DFT results

At the HSE06 level, a (11-20)-oriented CaCuSb surface (P6_3/mmc) (6.6 Å thick) shows a calculated bandgap energy of 1.11 eV. At the r2SCAN level, As_Ge (9-fold site) in Ca5Ge3 (I4/mcm) (substitution level 1/12) shows a substitutional energy of -1.33 eV. At the r2SCAN+rVV10 level, Vac_Ga^× (site 2 of 8) in ordered GaP0.625As0.375 (P3m1) (supercell size: 48 atoms, reference: pure elements) (remark: doubtful) shows an energy of formation of 4.69 eV. According to r2SCAN, the (11-20) surface of InCdTiCl6 (P312) (6.6 Å film) has an IP of 5.18 eV. At the r2SCAN level, Cu2Sn2AsP2Sb (C2) shows a heat of formation of -0.02 eV per atom. At the r2SCAN level, Vac_Nb^× in LaGe2NbO8 (I-4) (calculated in a cell of 60 atoms) shows a calculated maximum gap around the Fermi energy of 1.566 eV and a calculated ε(lowest unoccupied) − ε(highest occupied) of 0.000 eV. At the vdW-DF-cx level, Y2Ir3Ga (R-3m) shows a N(E) within ~0.4 eV of E_F of 0.641 states/eV per atom. According to PET-OMat-S (machine-learned potential), Y3PdCu2 (P4/mmm) has a bulk modulus K of 73 GPa. At the HSE06 level, a (11-20)-oriented Ta2AlC MAX phase surface (4.6 Å thick) (remark: doubtful) shows a N(E) within ~0.2 eV of E_F of 0.310 states/eV per atom. According to r2SCAN, the (100) surface of RhPtNi2 (I-4m2) (3.6 Å film) has a N(E) within ~0.2 eV of E_F of 0.948 states/eV per atom and a highest spin moment of any atom of 1.175 μB. According to HSE06, a (110)-oriented In3Ga2Sn2 surface (C2/m) (9.1 Å thick) has a calculated bandgap energy of 0.00 eV. At the r2SCAN+SOC level, a (11-20)-oriented ScAuIn surface (P-6m2) (9.3 Å thick) shows a work function Φ of 4.44 eV.